Simulation summary

[r²SCAN] Ca3RhCu (P21/m): minimum first-shell coordination distance d_min of Cu = 2.337 Å, first-shell Cu bond distance (max.) = 2.337 Å